Computed values

crystal, symmetry, case, method, remark, result
Sc10Sn3Sb3, P-62m, "neutral Sc-on-Sn antisite, 32-atom cell", r2SCAN, -, density of states within about 0.4 eV of the Fermi level 0.894 states/eV per atom
YScAu2Ga2 (11-20) surface, P-3m1, 6.6 Å film, r2SCAN+SOC, -, density of states within about 0.2 eV of the Fermi level 0.697 states/eV per atom
CsSc3Cu2Te6, C2/m, "neutral Te vacancy (next to 4 Sc), 36-atom cell, from the pure elements", MACE-MPA-0 (machine-learned potential), -, defect formation energy 2.61 eV
ordered Rb₀.₅K₀.₅SnBi, "P3m1, No. 156", "neutral rubidium-on-potassium antisite defect, cell size N_atoms = 24", HSE06, -, calculated gap between filled and empty levels 0.176 eV
PdTl2, I4/mcm, "(101) surface, 6.5 Å film", HSE06, doubtful: it includes the strain energy of another functional's geometry, surface energy 0.51 J/m2
Cs2BaSn2Te4, C2/m, "neutral Cs vacancy, 27-atom cell", r2SCAN, -, mean outward shift of the defect site's first shell of neighbours -0.053 Å; largest shift of a host atom 0.242 Å
Ca9Ag18Cd2Ga16, C2/m, far pair, r2SCAN, -, shortest distance between the two Cd atoms 5.130 Å
Y2Sc4Sn3O2, I4/mmm, -, MACE-MPA-0 (machine-learned potential), -, lowest optical phonon at the zone centre (negative if imaginary) 61.26 cm⁻¹